1. PbGeCS (space group P3m1): RPBE computed electronic band gap 0.00 eV
2. In2Ge2O7 (space group Fd-3m), +2.4% uniaxial strain along [111], other dimensions held: HSE06@PBE computed electronic band gap 2.41 eV; vs experiment: unstrained In2Ge2O7 (C2/m): band gap = 4.43 eV
3. HfWO5 (space group I4mm), under an applied pressure of 3 GPa: LAK computed electronic band gap 2.16 eV
4. Y2InVO7 (space group Cm): HSE06 hybrid DFT computed electronic band gap 4.69 eV